single W adatom on the Ta(110) surface whose outermost layer is one-quarter Ni by DFT (PBEsol) (remark: the added element's arrangement is assumed) => distance to the nearest Ta atom (at the easiest hop's saddle) 2.38 Å, height above the clean surface's outermost atom (at the easiest hop's saddle) 1.81 Å, Bader charge (at the easiest hop's saddle) -0.42 e, magnitude of its Hirshfeld spin moment (at the easiest hop's saddle) 0.00 μB